First-principles data

At the GGA-PBEsol level, Nb_Co in cubic cobalt monosilicide (CoSi) (space group P213, #198) (remark: it's magnetic in only some functionals) shows a Nb defect site moment along the supercell's total magnetic moment of 0.00 μB.